First-principles data

At the r2SCAN level, an O atom (bonded to 2 In and 2 Ga; 2.91 Å from the defect) at an O vacancy holding one H (charge -1; as H on metal; the missing O was bonded to 2 In and 2 Ga; nearest metals Ga at 1.9 Å, Ga at 2.4 Å, In at 2.5 Å, In at 2.6 Å and In at 2.7 Å) in amorphous In-Ga oxide (In:Ga = 1:2) (remark: such values missed their lab check; a learned potential made the glass; metals trap two of the electrons, and in HSE06 such forms are almost never as stable as charge +1) shows a C_Q(¹⁷O) of -2.98 MHz and a η<sub>Q</sub> of 0.21. According to r2SCAN, an O atom (bonded to 3 Ga at 1.83 to 1.92 Å) in amorphous Ga2O3 (defect-free, quenched sample 2) (remark: such values missed their lab check; a learned potential made the glass) has a C_Q(¹⁷O) of 5.20 MHz and a η<sub>Q</sub> of 0.62. At the HSE06 on r²SCAN geometries level, an O atom (bonded to 1 In, 1 Ga and 1 Zn; 3.91 Å from the defect) at an O vacancy holding one H (charge -1; as H on metal; the missing O was bonded to 1 In and 2 Ga; nearest metals In at 1.6 Å, Ga at 1.7 Å, Ga at 2.0 Å, Zn at 3.4 Å and In at 3.8 Å) in amorphous phase of In-Ga-Zn-O with 1:2:1 cation stoichiometry (remark: such values missed their lab check; a learned potential made the glass; metals trap two of the electrons, and in HSE06 such forms are almost never as stable as charge +1) shows a C_Q(¹⁷O) of 4.04 MHz. According to LAK on r²SCAN geometries, an O atom (bonded to 1 Ga and 2 Zn; 2.89 Å from the defect) at interstitial H (charge +1; as a hydroxyl; nearest metals Ga at 2.5 Å, Zn at 2.5 Å, Zn at 2.6 Å, Zn at 2.7 Å and In at 2.8 Å) in amorphous phase of In-Ga-Zn-O with 1:1:4 cation stoichiometry (remark: such values missed their lab check; a learned potential made the glass) has a C_Q(¹⁷O) of 3.63 MHz. At the HSE06 on r²SCAN geometries level, an O atom (bonded to 3 In; 2.90 Å from the defect) at an O vacancy (charge +2; the missing O was bonded to 3 In; nearest metals In at 2.3 Å, In at 2.5 Å, In at 3.0 Å, In at 3.2 Å and In at 3.5 Å) in amorphous In-Ga-Zn oxide (In:Ga:Zn = 10:1:1) (remark: such values missed their lab check; a learned potential made the glass; the sign means little, as η is near 1) shows a C_Q(¹⁷O) of 4.99 MHz. According to r2SCAN, an O atom (bonded to 1 In, 1 Ga and 2 Zn; to 1 Ga and 2 Zn without the defect; 3.61 Å from the defect) at interstitial H (charge -1; as a hydroxyl; nearest metals Ga at 2.3 Å, Ga at 2.5 Å, Zn at 2.8 Å, In at 2.9 Å and In at 3.0 Å) in a-InGaZnO<sub>4</sub> (remark: such values missed their lab check; a learned potential made the glass; it may ionize in a larger cell; metals trap two of the electrons, and in HSE06 such forms are almost never as stable as charge +1; includes a lasting rearrangement of the glass; the sign means little, as η is near 1) has a C_Q(¹⁷O) of 1.95 MHz and a η<sub>Q</sub> of 0.92. According to r2SCAN, an O atom (bonded to 1 In, 1 Ga and 1 Zn at 1.82 to 2.03 Å) in amorphous phase of In-Ga-Zn-O with 1:3:6 cation stoichiometry (defect-free, melt-quenched sample 4) (remark: such values missed their lab check; a learned potential made the glass) has a C_Q(¹⁷O) of 6.22 MHz and a η<sub>Q</sub> of 0.39. According to HSE06 on r²SCAN geometries, an O atom (bonded to 1 Ga and 3 Zn; 2.72 Å from the defect) at an O vacancy (charge 0; the missing O was bonded to 1 Ga and 3 Zn; nearest metals Zn at 1.5 Å, Ga at 1.7 Å, Zn at 2.0 Å, Zn at 3.1 Å and Zn at 3.2 Å) in amorphous GaZnO_x (Ga/Zn = 1/2) (remark: such values missed their lab check; a learned potential made the glass) has a C_Q(¹⁷O) of -1.66 MHz. At the LAK on r²SCAN geometries level, an O atom (bonded to 2 In and 1 Zn; 2.96 Å from the defect) at an O vacancy holding one H (charge -1; as H on metal; the missing O was bonded to 3 In and 1 Ga; nearest metals Ga at 1.6 Å, In at 2.2 Å, In at 2.4 Å, In at 2.5 Å and Ga at 3.4 Å) in amorphous phase of In-Ga-Zn-O with 2:1:2 cation stoichiometry (remark: such values missed their lab check; a learned potential made the glass; it may ionize in a larger cell; metals trap two of the electrons, and in HSE06 such forms are almost never as stable as charge +1; includes a lasting rearrangement of the glass) shows a C_Q(¹⁷O) of 5.31 MHz. At the HSE06 on r²SCAN geometries level, an O atom (bonded to 3 In; 3.00 Å from the defect) (the lower in coupling of 2 such) at interstitial H (charge -1; as H on metal; nearest metals In at 1.8 Å, Ga at 2.7 Å, In at 2.9 Å, Ga at 3.3 Å and Ga at 3.7 Å) in amorphous phase of In-Ga-Zn-O with 2:2:1 cation stoichiometry (remark: such values missed their lab check; a learned potential made the glass; usually not the lowest form at this charge; includes a lasting rearrangement of the glass) shows a C_Q(¹⁷O) of 3.98 MHz. According to HSE06 on r²SCAN geometries, an O atom (bonded to 3 Ga; 3.12 Å from the defect) at interstitial H (charge -1; as a hydroxyl; nearest metals Ga at 2.4 Å, Zn at 2.7 Å, Ga at 2.9 Å, In at 3.1 Å and In at 3.2 Å) in amorphous phase of In-Ga-Zn-O with 1:3:2 cation stoichiometry (remark: such values missed their lab check; a learned potential made the glass; metals trap two of the electrons, and in HSE06 such forms are almost never as stable as charge +1; includes a lasting rearrangement of the glass) has a C_Q(¹⁷O) of 6.41 MHz. According to HSE06 on r²SCAN geometries, an O atom (bonded to 4 In; 2.85 Å from the defect) at an O vacancy holding two H (charge 0; as two H on metals; the missing O was bonded to 3 In and 1 Ga; nearest metals Ga at 1.8 Å, In at 2.3 Å, In at 2.7 Å, In at 2.7 Å and In at 3.4 Å) in amorphous phase of In-Ga-Zn-O with 3:1:1 cation stoichiometry (remark: such values missed their lab check; a learned potential made the glass; the sign means little, as η is near 1) has a C_Q(¹⁷O) of 1.90 MHz. At the r2SCAN level, an O atom (bonded to 2 In and 1 Zn; 2.89 Å from the defect) at an O vacancy holding one H (charge +1; as H on metal; the missing O was bonded to 2 In and 1 Zn; nearest metals In at 2.0 Å, Zn at 2.1 Å, In at 2.2 Å, In at 3.1 Å and Zn at 3.7 Å) in amorphous InZnO_x (In/Zn = 1/1) (remark: such values missed their lab check; a learned potential made the glass) shows a C_Q(¹⁷O) of 5.99 MHz and a η<sub>Q</sub> of 0.54. According to r2SCAN, an O atom (bonded to 3 In and 1 Zn; 2.82 Å from the defect) at an O vacancy (charge 0; the missing O was bonded to 3 In and 1 Zn; nearest metals In at 1.8 Å, Zn at 1.8 Å, In at 2.2 Å, In at 2.9 Å and Zn at 3.7 Å) in amorphous In-Ga-Zn oxide (In:Ga:Zn = 1:1:2) (remark: such values missed their lab check; a learned potential made the glass) has a C_Q(¹⁷O) of 3.68 MHz and a η<sub>Q</sub> of 0.58. According to r2SCAN, an O atom (bonded to 2 Ga and 1 Zn at 1.81 to 1.92 Å) in amorphous phase of In-Ga-Zn-O with 1:4:1 cation stoichiometry (defect-free, melt-quenched sample 2) (remark: such values missed their lab check; a learned potential made the glass) has a C_Q(¹⁷O) of 4.83 MHz and a η<sub>Q</sub> of 0.53. According to HSE06 on r²SCAN geometries, an O atom (bonded to 2 Ga and 2 Zn; to 1 Ga and 2 Zn without the defect; 2.40 Å from the defect) at an O vacancy (charge 0; the missing O was bonded to 3 Ga; nearest metals Ga at 1.4 Å, Ga at 1.5 Å, Ga at 2.1 Å, Ga at 3.2 Å and Ga at 3.3 Å) in amorphous GaZnO_x (Ga/Zn = 5/1) (remark: such values missed their lab check; a learned potential made the glass; the sign means little, as η is near 1) has a C_Q(¹⁷O) of -2.42 MHz. At the HSE06 on r²SCAN geometries level, an O atom (bonded to 3 Ga; 2.73 Å from the defect) at an O vacancy holding two H (charge +2; as one H on metal and a hydroxyl; the missing O was bonded to 3 Ga; nearest metals Ga at 2.0 Å, Ga at 2.2 Å, Ga at 2.6 Å, Ga at 3.2 Å and Ga at 3.4 Å) in amorphous In-Ga oxide (In:Ga = 1:5) (remark: such values missed their lab check; a learned potential made the glass) shows a C_Q(¹⁷O) of 5.48 MHz. According to HSE06 on r²SCAN geometries, an O atom (bonded to 1 In and 3 Zn; 2.91 Å from the defect) at an O vacancy holding one H (charge +1; as H on metal; the missing O was bonded to 2 In and 2 Zn; nearest metals Zn at 1.9 Å, In at 2.1 Å, In at 2.3 Å, Zn at 2.9 Å and Zn at 3.5 Å) in amorphous InZnO_x (In/Zn = 1/2) (remark: such values missed their lab check; a learned potential made the glass) has a C_Q(¹⁷O) of 2.45 MHz. At the LAK on r²SCAN geometries level, an O atom (bonded to 2 In and 2 Zn; 3.02 Å from the defect) at an O vacancy holding one H (charge +1; as H on metal; the missing O was bonded to 3 In and 1 Zn; nearest metals Zn at 1.7 Å, In at 2.2 Å, In at 2.5 Å, In at 2.6 Å and In at 3.4 Å) in amorphous phase of In-Ga-Zn-O with 3:1:2 cation stoichiometry (remark: such values missed their lab check; a learned potential made the glass; includes a lasting rearrangement of the glass) shows a C_Q(¹⁷O) of 2.99 MHz. At the HSE06 on r²SCAN geometries level, an O atom (bonded to 3 In and 1 Zn at 2.09 to 2.38 Å) in amorphous phase of In-Ga-Zn-O with 5:1:3 cation stoichiometry (defect-free, melt-quenched sample 3) (remark: such values missed their lab check; a learned potential made the glass) shows a C_Q(¹⁷O) of -1.16 MHz. At the LAK on r²SCAN geometries level, an O atom (bonded to 2 In and 1 Ga at 1.87 to 2.25 Å) in amorphous In-Ga-Zn oxide (In:Ga:Zn = 2:1:1) (defect-free, quenched sample 4) (remark: such values missed their lab check; a learned potential made the glass) shows a C_Q(¹⁷O) of 4.38 MHz. At the r2SCAN level, an O atom (neighbours In at 2.04 Å (which has 5 O), In at 2.07 Å (5 O), In at 2.16 Å (5 O); 2.89 Å from the defect) at an O vacancy (charge 0; the missing O was bonded to 4 In; nearest metals In at 1.6 Å, In at 2.1 Å, In at 2.1 Å and In at 2.7 Å) in a-In<sub>2</sub>O<sub>3</sub> (remark: such values missed their lab check; a learned potential made the glass; it may ionize in a larger cell) shows a C_Q(¹⁷O) of 4.22 MHz and a η<sub>Q</sub> of 0.17. At the r²SCAN with semicore states level, an O atom (bonded to 4 In at 2.17 to 2.31 Å) in amorphous InGaO_x (In/Ga = 1/1) (defect-free, melt-quenched sample 4) (remark: such values missed their lab check; a learned potential made the glass) shows a C_Q(¹⁷O) of -1.72 MHz.